First-principles data

Calculations on Sc2TeS2 in #71 with HSE06+D3 yield a magnetization M of 0.00 μ_B/atom. With r²SCAN+rVV10, we obtain for Ag2MgTe2 in #137 a magnetization M of 0.00 μ_B/atom.